Computed values

FeB-type HfSi, (1 0 0) surface, t_film = 6.8 Å by rev-vdW-DF2 => work function 3.2 eV
rhombohedral ordered In0.5Ga0.5Te (R-3m), neutral vacant Te site (VTe), 28-atom simulation cell by DFT-PBEsol => mean outward shift of the defect site's first shell of neighbours 0.098 Å, largest shift of a host atom 0.146 Å
cubic Ni2GeO4 (Fd-3m), Ga substitutional on Ge (GaGe), 1 out of 4 by DFT-PBEsol => lattice constant a 8.192 Å, mean distance from the doped site to its 4 nearest neighbours 1.880 Å, change in volume per atom -0.258 %
BiSbSeTe2, P substitutional on Te (PTe) (site 2 of 4) in a sheet, 1 out of 8 by DFT-PBE (remark: doubtful) => net spin moment of the cell 0.957 μB
tetragonal LuTiN2 (P4/mmm) by DFT-PBEsol => lattice constant a 3.163 Å, lattice constant c 4.446 Å, density 9.364 g/cm³, mean distance to the nearest neighbour 2.223 Å, shortest distance between two atoms 2.223 Å
CdBr2, Ga substitutional on Cd (GaCd) in a sheet, 1 out of 12 by DFT-HSE06 => electron affinity 4.8 eV
hexagonal WSi2 (P6222), neutral F interstitial, 27-atom cell, W-rich by DFT-PBEsol (remark: doubtful: the cell isn't fully relaxed) => formation energy 2.7 eV
NbRuCuAl (Pmmm), neutral Ru vacancy, 32-atom cell by DFT-r2SCAN => density of states within about 0.4 eV of the Fermi level 0.549 states/eV per atom
monoclinic GaAlS3 (C2/m), (0 0 1) surface, t_film = 6.8 Å by DFT-PBEsol => ionization energy 6.7 eV
PtPdSi (F-43m), Au substituting for Pd, 1 in 8 by TPSS => density of states within about 0.4 eV of the Fermi level 0.418 states/eV per atom
cubic ReSTe (F-43m), (0 0 1) surface, t_film = 15.0 Å by DFT-r2SCAN => surface energy 0.6 J/m2
β-CoAl, (1 1 0) surface, t_film = 12.1 Å by DFT (LDA) (remark: doubtful: it includes the strain energy of another functional's geometry) => surface energy 2.7 J/m2
CoSi2, film with its surfaces parallel to the (111) planes, roughly 12 Å in thickness, outermost Si sites occupied by Ta by DFT-PBE => work function 3.5 eV
cubic Cs2GeCl6 (Fm-3m), (1 1 1) surface, t_film = 17.7 Å by PW91 => computed band gap 2.3 eV
orthorhombic IrWO5 (Amm2), Ta substitutional on W (TaW), 1 out of 4 by DFT-PBE => density of states within about 0.4 eV of the Fermi level 0.263 states/eV per atom
Ga3Al5As8 (P3m1), neutral O interstitial, 48-atom cell, from the pure elements by rSCAN (remark: doubtful: it includes the strain energy of another functional's geometry) => formation energy -1.8 eV
ScTiN2 (P3m1), S substituting for N (site 1 of 6), 5.56% S by DFT-PBEsol (remark: doubtful: the k-mesh, or the interpolation on it, may be too coarse) => density of states within about 0.4 eV of the Fermi level 0.277 states/eV per atom
trigonal Al2GaB3N3P3 (P31m) by HSEsol => computed band gap 1.8 eV
cubic ordered Cs0.25K0.75Cl (Pm-3m) by rSCAN (remark: doubtful) => hole mass (harmonic mean over directions) 1.395 m_e
rhombohedral ScGeSbTe4 (R3m), 2D sheet, 1 layer thick by rev-vdW-DF2 => computed band gap 0.4 eV
rhombohedral Li4NI (R-3m), neutral interstitial H (H_i), 24-atom simulation cell by DFT-PBE (remark: doubtful: the moment doesn't fit the electron count, so bands are partly filled on this k-mesh) => net spin moment of the cell 0.704 μB, largest spin moment on one atom 0.022 μB
trigonal Sn2GeSeTe2 (P3m1) by revPBE => computed widest gap near the Fermi level 0.435 eV, computed gap between filled and empty levels 0.435 eV
orthorhombic MgAlB4 (Immm), (1 0 0) surface, t_film = 4.6 Å by DFT-r2SCAN => mean distance to the nearest neighbour 1.908 Å, distance between the film's outermost nuclei 3.604 Å, shortest distance between two atoms 1.631 Å
epsilon-InSe (P-6m2), sheet, 3 layers by PBE+D3(BJ) => ionization energy 5.5 eV